| Compound | Symmetry | Functional | Formation energy [eV/atom] |
|---|---|---|---|
| Au2 In1 Zn8 | C2/m | r2SCAN | -0.03 |